α-LiAlO2 by r2SCAN+rVV10 => net magnetization 0.0 μB per atom
CaYNi4 in F-43m by DFT (PBE) => net magnetization 0.0 μB per atom
Rb3Cu3As2 in I-43m by r2SCAN+rVV10 => net magnetization 0.0 μB per atom
GaOBr in Pca2_1 by r2SCAN+rVV10 => net magnetization 0.0 μB per atom
SrPdCl4 in I4/mcm by r2SCAN meta-GGA => net magnetization 0.0 μB per atom
Ba2PtH in P-3m1 by r2SCAN+rVV10 => net magnetization 0.0 μB per atom
Ac2AsTe in R-3m by DFT (PBEsol) => net magnetization 0.0 μB per atom
LiY2Os in Fm-3m by r2SCAN+rVV10 => net magnetization 0.0 μB per atom
LiLaTe2 in R-3m by r2SCAN+rVV10 => net magnetization 0.0 μB per atom
Rb3TaS4 in I-43m by r2SCAN+rVV10 => net magnetization 0.0 μB per atom
LuCo2SiC in Cmcm by r2SCAN meta-GGA => net magnetization 0.0 μB per atom
AlB2-type YSi2 by DFT (PBE) => net magnetization 0.0 μB per atom
HfCu4In in R-3m by r2SCAN meta-GGA => net magnetization 0.0 μB per atom
YPtGe2 in Immm by DFT (PBEsol) => net magnetization 0.0 μB per atom
antiperovskite Ca3SnO in Pm-3m by r2SCAN+rVV10 => net magnetization 0.0 μB per atom
ScTe5 in Fmm2 by r2SCAN+rVV10 => net magnetization 0.0 μB per atom
UPt5 in F-43m by r2SCAN meta-GGA => net magnetization 0.2 μB per atom
hcp Lu by DFT (PBE) => net magnetization 0.0 μB per atom
SiS2 in I2_12_12_1 by r2SCAN meta-GGA => net magnetization 0.0 μB per atom
ThTeF2 in R3m by r2SCAN+D4 => net magnetization 0.0 μB per atom
L12 Pt3Pb by r2SCAN+rVV10 => net magnetization 0.0 μB per atom
Al3BO6 in P2_1 by r2SCAN meta-GGA => net magnetization 0.0 μB per atom
CsLu4In5 in P4/mmm by DFT (PBE) => net magnetization 0.0 μB per atom
RbGdO2 in R-3m by r2SCAN meta-GGA => net magnetization 0.0 μB per atom
As4XeKrO6 in P1 by vdW-DF3-opt2 => net magnetization 0.0 μB per atom
Pt2ZnAl in Fm-3m by r2SCAN meta-GGA => net magnetization 0.0 μB per atom
Ba2SiTe4 in P2_1/m by r2SCAN+rVV10 => net magnetization 0.0 μB per atom
Pt2InSn2 in P6_3mc by r2SCAN meta-GGA => net magnetization 0.0 μB per atom
Pr2NiAs2 in P6_3/mmc by r2SCAN meta-GGA (remark: 4f moments left out) => net magnetization 0.0 μB per atom
CsVTeO5 in P2_1/c by r2SCAN meta-GGA => net magnetization 0.0 μB per atom
Pb2CdTeO6 in R-3 by r2SCAN+rVV10 => net magnetization 0.0 μB per atom
Nb3Os2CuSn3 in Imm2 by r2SCAN meta-GGA => net magnetization 0.0 μB per atom